* SiO2 in P6222, -2% uniaxial strain along [11-20]: non-SCC DFTB (tight binding) energy difference ΔE with respect to the unstrained lattice 1.987 meV/atom, σ (uniaxial, tension positive) -2.410 GPa
* HfZrO4 in P-4m2, +4.5% shear strain between [001] and [110]: PBE energy difference ΔE with respect to the unstrained lattice 0.630 meV/atom, stress in shear 0.476 GPa
* ordered CdS0.5Se0.5 in P-4m2, +1.5% biaxial strain in the (001) plane: Stillinger-Weber (force field) energy difference ΔE with respect to the unstrained lattice 3.762 meV/atom, avg. in-plane stress (+ = tension) 1.500 GPa
* ordered Sn0.25Ge0.25Si0.5O2 in Cmm2, -3% uniaxial strain along [100]: PBE (remark: doubtful) energy difference ΔE with respect to the unstrained lattice 11.77 meV/atom
* ordered In0.6Ga0.4N in Cm, +1.5% uniaxial strain along [010]: GFN1-xTB (tight binding) energy difference ΔE with respect to the unstrained lattice 1.055 meV/atom, σ (uniaxial, tension positive) 1.473 GPa
* GeSiO4 in Cmmm, +2% uniaxial strain along [001]: PBE+D3(BJ) energy difference ΔE with respect to the unstrained lattice 4.898 meV/atom, σ (uniaxial, tension positive) 9.064 GPa
* Cs2BaSnI6 in P4/m, -1% biaxial strain in the (001) plane: PBEsol energy difference ΔE with respect to the unstrained lattice 1.036 meV/atom, avg. in-plane stress (+ = tension) -0.332 GPa
* ordered Al1.5Ga0.5O3 in Cm, -3% biaxial strain in the (010) plane: PET-MAD-S 1.6 (machine-learned potential) energy difference ΔE with respect to the unstrained lattice 24.05 meV/atom, avg. in-plane stress (+ = tension) -13.63 GPa